Relaxed structures from a DFT study of the aqueous half-reaction [TiOCl2(H2O)3] + H⁺ + e⁻ ⇌ [TiCl2(OH)(H2O)3]

They can include metastable forms and fragments. Learned potentials proposed many of the starting structures.

A dissolved species (2 Cl, 7 H, 4 O and 1 Ti atoms, doublet), relaxed in B3LYP-D4 in a continuum of water:
14
pbc="F F F"
Ti 0.133 0.075 -0.475
Cl 0.142 -2.351 -0.172
Cl -0.154 2.472 -0.177
O -0.775 -0.012 1.587
O 0.883 0.076 -2.157
O 2.003 0.191 0.58
O -1.909 -0.039 -1.129
H -0.625 0.745 2.177
H 1.293 -0.658 -2.638
H -2.421 -0.843 -0.94
H 2.288 -0.558 1.129
H -2.505 0.711 -0.969
H 2.229 0.997 1.072
H -0.582 -0.807 2.111

A dissolved species (2 Cl, 5 H, 3 O and 1 Ti atoms, doublet), relaxed in B3LYP-D4 in a continuum of water:
11
pbc="F F F"
Ti 0.041 -0.037 -0.052
Cl -1.103 1.486 -1.489
Cl -0.658 -1.972 1.154
O 1.814 0.341 0.153
O -0.708 1.096 1.549
O 0.232 -1.29 -1.742
H 2.197 0.891 0.854
H -0.905 0.761 2.438
H 0.172 -2.259 -1.709
H -1.064 1.997 1.483
H -0.017 -1.014 -2.64

A dissolved species (2 Cl, 7 H, 4 O and 1 Ti atoms, doublet), relaxed in B3LYP-D4 in a continuum of water:
14
pbc="F F F"
Ti -0.067 -0.441 0.215
Cl 1.874 0.533 1.34
Cl -1.915 -0.883 -1.306
O -0.262 -1.885 1.341
O 0.229 1.355 -1.112
O -1.348 0.866 1.347
O 1.249 -1.409 -1.175
H 0.148 -2.047 2.202
H -0.555 1.708 -1.563
H 0.684 2.117 -0.718
H -0.968 1.646 1.783
H -2.196 1.149 0.967
H 2.176 -1.127 -1.239
H 0.949 -1.584 -2.082

A dissolved species (2 Cl, 7 H, 4 O and 1 Ti atoms, doublet), relaxed in B3LYP-D4 in a continuum of water:
14
pbc="F F F"
Ti -0.286 -0.023 -0.759
Cl 1.287 0.768 -2.44
Cl -1.12 -1.934 -1.993
O -1.72 1.108 -1.032
O -1.096 -0.963 1.034
O 0.579 1.473 0.607
O 1.449 -1.22 -0.032
H 1.424 -1.492 0.9
H -1.87 -1.54 0.922
H 1.379 1.922 0.288
H -1.857 1.971 -0.614
H 0.782 1.187 1.513
H 2.34 -0.866 -0.187
H -1.292 -0.393 1.796

A dissolved species (2 Cl, 5 H, 3 O and 1 Ti atoms, doublet), relaxed in B3LYP-D4 in a continuum of water:
11
pbc="F F F"
Ti -0.019 -0.049 -0.064
Cl -1.18 1.456 -1.501
Cl -0.749 -1.973 1.134
O 1.755 0.332 0.146
O -0.756 1.09 1.549
O 0.202 -1.305 -1.751
H 2.135 0.89 0.842
H -0.69 0.815 2.478
H 0.165 -2.275 -1.714
H -0.831 2.058 1.537
H -0.032 -1.039 -2.655

A dissolved species (2 Cl, 5 H, 3 O and 1 Ti atoms, doublet), relaxed in B3LYP-D4 in a continuum of water:
11
pbc="F F F"
Ti 0.056 -0.03 -0.048
Cl -1.081 1.49 -1.493
Cl -0.644 -1.971 1.148
O 1.823 0.363 0.181
O -0.728 1.092 1.55
O 0.275 -1.278 -1.736
H 2.193 0.915 0.888
H -1 0.715 2.402
H 0.228 -2.247 -1.705
H -1.168 1.952 1.452
H 0.047 -1.003 -2.639

A dissolved species with 12 outer waters (2 Cl, 31 H, 16 O and 1 Ti atoms, doublet), relaxed in B3LYP-D4 in a continuum of water:
50
pbc="F F F"
Ti 0.777 0.281 -0.992
Cl 0.526 -2.194 -0.48
Cl 0.875 2.81 -0.972
O -0.351 0.467 0.883
O 1.837 0.028 -2.44
O 2.492 0.209 0.404
O -1.058 0.397 -1.988
H -0.529 1.358 1.273
H 2.685 -0.434 -2.66
H -1.771 -0.302 -1.93
H 2.491 -0.581 0.969
H -1.543 1.268 -1.996
H 2.543 0.994 1.023
H -0.145 -0.157 1.636
O -2.681 -1.63 3.158
H -2.958 -1.074 2.39
H -2.992 -1.154 3.943
O 4.188 -1.283 -2.893
H 3.899 -2.144 -2.511
H 4.64 -0.819 -2.151
O -2.316 2.773 -1.906
H -1.516 3.284 -1.691
H -2.824 2.746 -1.061
O 3.113 -3.598 -1.78
H 3.639 -3.982 -1.062
H 2.331 -3.208 -1.335
O 2.545 2.486 1.78
H 1.959 2.489 2.554
H 2.031 2.938 1.082
O -3.087 -0.198 0.837
H -2.122 -0.03 0.757
H -3.464 0.709 0.817
O -3.138 -1.249 -1.725
H -2.844 -2.187 -1.675
H -3.266 -0.965 -0.79
O -3.532 2.547 0.588
H -2.732 2.822 1.092
H -4.247 3.133 0.878
O -1.017 2.997 1.631
H -0.736 3.417 2.459
H -0.473 3.402 0.929
O 0.03 -1.386 2.754
H -0.924 -1.541 2.974
H 0.261 -2.095 2.13
O -2.016 -3.788 -1.612
H -2.356 -4.359 -0.906
H -1.186 -3.413 -1.25
O 5.086 0.211 -0.737
H 4.204 0.222 -0.304
H 5.673 -0.219 -0.096

A dissolved species with 12 outer waters (2 Cl, 31 H, 16 O and 1 Ti atoms, doublet), relaxed in B3LYP-D4 in a continuum of water:
50
pbc="F F F"
Ti -0.818 -0.018 -1.64
Cl -0.834 -2.534 -1.656
Cl -0.944 2.424 -1.413
O -2.123 -0.094 0.092
O 0.364 0.053 -3.1
O 0.727 -0.141 -0.181
O -2.605 -0.018 -2.776
H -1.838 0.478 0.851
H 0.634 -0.719 -3.618
H -3.184 -0.822 -2.759
H 0.646 -0.878 0.485
H -3.187 0.784 -2.765
H 0.937 0.68 0.356
H -2.373 -0.972 0.478
O 0.025 -0.377 3.768
H -0.432 -0.61 4.589
H -0.539 0.296 3.314
O 0.667 -2.042 1.723
H 0.352 -1.559 2.528
H 0.054 -2.781 1.589
O -3.869 -2.415 -2.652
H -4.494 -2.483 -1.913
H -3.03 -2.778 -2.302
O 3.342 -0.72 -0.953
H 3.381 -1.503 -1.523
H 2.383 -0.582 -0.774
O 2.652 0.586 3.246
H 1.795 0.246 3.58
H 3.023 -0.171 2.733
O 1.314 1.977 1.296
H 1.846 2.535 0.674
H 1.924 1.594 1.974
O 3.448 -1.635 1.737
H 2.525 -1.965 1.745
H 3.569 -1.323 0.815
O 2.651 3.364 -0.633
H 3.588 3.53 -0.449
H 2.649 2.718 -1.385
O 2.7 1.492 -2.649
H 3.157 0.783 -2.151
H 1.826 1.078 -2.851
O -3.864 2.378 -2.642
H -4.574 2.425 -1.983
H -3.062 2.686 -2.17
O -1.21 1.438 2.137
H -0.365 1.828 1.804
H -1.754 2.181 2.438
O -2.704 -2.616 0.935
H -2.082 -2.959 0.263
H -2.297 -2.837 1.788
